1. wurtzite indium arsenide, Se at the In position (Se(In)), 1 out of 18: r²SCAN a 4.330 Å, lattice constant c 7.078 Å, doped-site bond distance d_avg, averaged over the 4 nearest neighbours 2.707 Å, ΔV_atom/V_atom 0.879 %
2. Ti3Mo13 (space group Amm2), V substituting for Mo (site 6 of 7), 1 in 26: HSE substitution energy -0.01 eV